DFT results

Calculations on Cu2B2O5 in P-1 with r2SCAN meta-GGA yield a calculated density of 4.14 g cm⁻³, a decomposition energy ΔE_d (compound minus competing phases) of 92 meV/atom and a cohesive energy of 5.52 eV/atom.

Calculations on MoReCl7 (molybdenum rhenium chloride) in Cmc2_1 with r2SCAN+U+rVV10 yield a calculated density of 3.54 g cm⁻³.

With r2SCAN+rVV10, we obtain for Bi2GaTe3Cl3 in P-3 (treated as non-magnetic) a calculated density of 5.92 g cm⁻³ and a cohesive energy of 2.88 eV/atom.

Calculations on NaMnTiTe4 (sodium manganese titanium telluride) in Pm with r2SCAN meta-GGA yield a calculated density of 4.97 g cm⁻³, a decomposition energy ΔE_d (compound minus competing phases) of 37 meV/atom, a cohesive energy of 3.33 eV/atom and a total DOS at the Fermi energy of 0.32 per eV per atom.

With r2SCAN meta-GGA, we obtain for Mn4FePd3 intermetallic in I4/mmm a calculated density of 8.64 g cm⁻³, a decomposition energy ΔE_d (compound minus competing phases) of 99 meV/atom, a cohesive energy of 4.04 eV/atom and a total DOS at the Fermi energy of 0.37 per eV per atom.

With r2SCAN meta-GGA, we obtain for Tl2PbMo3Se4 (thallium lead molybdenum selenide) in P2_1/m a calculated density of 7.63 g cm⁻³, a decomposition energy ΔE_d (compound minus competing phases) of 85 meV/atom, a cohesive energy of 3.86 eV/atom and a total DOS at the Fermi energy of 0.15 per eV per atom.

With r2SCAN meta-GGA, we obtain for MgRhF6 (magnesium rhodium fluoride) in R-3 a calculated density of 4.10 g cm⁻³, a decomposition energy ΔE_d (compound minus competing phases) of -45 meV/atom and a cohesive energy of 4.06 eV/atom.

With GGA-PBE, we obtain for Hf2SnS5 (hafnium tin sulfide) in P3m1 a calculated density of 4.62 g cm⁻³, a decomposition energy ΔE_d (compound minus competing phases) of 36 meV/atom and a cohesive energy of 5.18 eV/atom.

With r2SCAN+U, we obtain for double perovskite Ba2MnMoO6 a calculated density of 6.28 g cm⁻³.

Calculations on NaCu2InI6 (sodium copper indium iodide) in C2 with r2SCAN+rVV10 yield a calculated density of 5.07 g cm⁻³, a decomposition energy ΔE_d (compound minus competing phases) of 30 meV/atom and a cohesive energy of 2.65 eV/atom.

With r2SCAN meta-GGA, we obtain for BaMo2As2 in I4/mmm a calculated density of 7.15 g cm⁻³, a cohesive energy of 4.43 eV/atom and a total DOS at the Fermi energy of 0.565 per eV per atom.

Calculations on RaHfF6 (radium hafnium fluoride) in R-3 with r2SCAN+rVV10 yield a calculated density of 7.09 g cm⁻³, a decomposition energy ΔE_d (compound minus competing phases) of -42 meV/atom and a cohesive energy of 5.90 eV/atom.

With r2SCAN meta-GGA, we obtain for FePtGe2 (iron platinum germanide) in P2_1/m a calculated density of 10.93 g cm⁻³, a decomposition energy ΔE_d (compound minus competing phases) of 51 meV/atom, a cohesive energy of 4.76 eV/atom and a total DOS at the Fermi energy of 0.27 per eV per atom.

With r2SCAN+rVV10, we obtain for HgReCl6 (mercury rhenium chloride) in C2 a calculated density of 4.78 g cm⁻³, a decomposition energy ΔE_d (compound minus competing phases) of -16 meV/atom and a cohesive energy of 2.97 eV/atom.

With r2SCAN+rVV10, we obtain for BaMnPF in P4/nmm a calculated density of 4.95 g cm⁻³, a decomposition energy ΔE_d (compound minus competing phases) of -19 meV/atom and a cohesive energy of 4.79 eV/atom.

Calculations on brunogeierite (Fe2GeO4) with GGA-PBE yield a calculated density of 5.46 g cm⁻³, a decomposition energy ΔE_d (compound minus competing phases) of 82 meV/atom, a cohesive energy of 4.95 eV/atom and a total DOS at the Fermi energy of 0.54 per eV per atom. As measured, Fe2GeO4 (Fd-3m) has a density of 5.51 g/cm³ (brunogeierite, calculated from X-ray cell).

With r2SCAN meta-GGA, we obtain for EuMg2As2 (europium magnesium arsenide) in P-3m1 a calculated density of 4.80 g cm⁻³, a decomposition energy ΔE_d (compound minus competing phases) of -131 meV/atom, a cohesive energy of 3.42 eV/atom and a total DOS at the Fermi energy of 0.09 per eV per atom.

Calculations on SiO2 in Cc with r2SCAN meta-GGA yield a calculated density of 2.22 g cm⁻³, a decomposition energy ΔE_d (compound minus competing phases) of 8 meV/atom and a cohesive energy of 6.46 eV/atom. In experiments on it, the density is 2.27 g/cm³ (tridymite (monoclinic)). In experiments on SiO2 (phase not stated), the cohesive energy is 1864.9 kJ/mol (enthalpy of atomisation at 298 K).

With GGA-PBE, we obtain for ThUN2 in R-3m a calculated density of 13.10 g cm⁻³, a decomposition energy ΔE_d (compound minus competing phases) of 20 meV/atom, a cohesive energy of 7.17 eV/atom and a total DOS at the Fermi energy of 1.15 per eV per atom.

With r2SCAN meta-GGA, we obtain for NaAlSe2 (sodium aluminum selenide) in I4/mcm a calculated density of 3.73 g cm⁻³, a decomposition energy ΔE_d (compound minus competing phases) of 21 meV/atom and a cohesive energy of 3.64 eV/atom.

With GGA-PBE, we obtain for Ni3ZnB2 (nickel zinc boride) in C2/m a calculated density of 7.68 g cm⁻³, a decomposition energy ΔE_d (compound minus competing phases) of -25 meV/atom, a cohesive energy of 4.93 eV/atom and a total DOS at the Fermi energy of 0.34 per eV per atom.

With GGA-PBE, we obtain for WS2 (tungsten sulfide) in C2/m a calculated density of 6.22 g cm⁻³, a decomposition energy ΔE_d (compound minus competing phases) of 178 meV/atom, a cohesive energy of 5.49 eV/atom and a total DOS at the Fermi energy of 0.26 per eV per atom. Experiment gives WS2 (P63/mmc) a cohesive energy of 5.71 eV per atom (heats of formation). Experiment gives WS2 (tungstenite, P63/mmc) a density of 7.732 g/cm³ (calculated from X-ray cell).

With r2SCAN meta-GGA, we obtain for LiSrAs (lithium strontium arsenide) in P6_3/mmc (treated as non-magnetic) a calculated density of 3.95 g cm⁻³ and a cohesive energy of 3.29 eV/atom.

Calculations on zinc-blende PdH with GGA-PBEsol yield a calculated density of 9.81 g cm⁻³ and a total DOS at the Fermi energy of 0.23 per eV per atom.

Calculations on Na5AuAs2 (sodium gold arsenide) in P6_3/mmc with r2SCAN meta-GGA yield a calculated density of 3.86 g cm⁻³, a decomposition energy ΔE_d (compound minus competing phases) of 2 meV/atom and a cohesive energy of 2.39 eV/atom.

With r2SCAN meta-GGA, we obtain for A15 Ta3Sn a calculated density of 14.82 g cm⁻³, a decomposition energy ΔE_d (compound minus competing phases) of -80 meV/atom, a cohesive energy of 6.87 eV/atom and a total DOS at the Fermi energy of 1.21 per eV per atom.

With r2SCAN meta-GGA, we obtain for Mn8Co3Ni3Cu2 in Pm-3m a calculated density of 7.67 g cm⁻³, a cohesive energy of 4.05 eV/atom and a total DOS at the Fermi energy of 0.39 per eV per atom.

Calculations on Ba2HfTiO6 (barium hafnium titanium oxide) in P4mm with r2SCAN meta-GGA yield a calculated density of 7.19 g cm⁻³, a decomposition energy ΔE_d (compound minus competing phases) of 2 meV/atom and a cohesive energy of 6.75 eV/atom.

With r2SCAN+rVV10, we obtain for Li9Cu2O2F7 in I4/mmm a calculated density of 3.37 g cm⁻³ and a cohesive energy of 4.20 eV/atom.

Calculations on VAl intermetallic in Cmmm (treated as non-magnetic) with r2SCAN meta-GGA yield a calculated density of 4.61 g cm⁻³, a cohesive energy of 4.41 eV/atom and a total DOS at the Fermi energy of 0.53 per eV per atom.

With r2SCAN meta-GGA, we obtain for KCoO2 (potassium cobalt oxide) in P4_12_12 a calculated density of 3.55 g cm⁻³, a decomposition energy ΔE_d (compound minus competing phases) of 32 meV/atom and a cohesive energy of 4.26 eV/atom. Measurements on KCoO2 (tetragonal, P4/nmm) find a density of 3.65 g/cm³ (powder, directly measured, not X-ray density).

With r2SCAN+rVV10, we obtain for Cs2WZn2As4 (cesium tungsten zinc arsenide) in P4_2/mcm a calculated density of 5.83 g cm⁻³ and a cohesive energy of 3.28 eV/atom.